| crystal | case | method | remark | ¹⁷O quadrupolar coupling constant C_Q [MHz] |
|---|---|---|---|---|
| amorphous InGaZnO4 with a low mass density of 5.53 g cm⁻³ | O atom (bonded to 1 In, 1 Ga and 2 Zn; 2.10 Å from the defect) at an O vacancy holding one H (charge +1; as H on metal; the missing O was bonded to 3 Ga and 1 Zn; nearest metals Ga at 2.1 Å, Zn at 2.2 Å, Ga at 2.4 Å, Ga at 2.5 Å and Ga at 3.1 Å) | HSE06 on r2SCAN geometries | such values missed their lab check; a learned potential made the glass; the structure isn't a minimum in HSE06 | -2.08 |
| amorphous oxide with a metal composition of In:Ga:Zn = 3:1:2 | O atom (bonded to 2 In and 2 Zn; 3.01 Å from the defect) at an O vacancy holding one H (charge -1; as H on metal; the missing O was bonded to 2 In, 1 Ga and 1 Zn; nearest metals Ga at 1.9 Å, Zn at 1.9 Å, In at 2.1 Å, In at 2.3 Å and In at 3.7 Å) | HSE06 on r2SCAN geometries | such values missed their lab check; a learned potential made the glass; metals trap two of the electrons, and in HSE06 such forms are almost never as stable as charge +1 | 2.34 |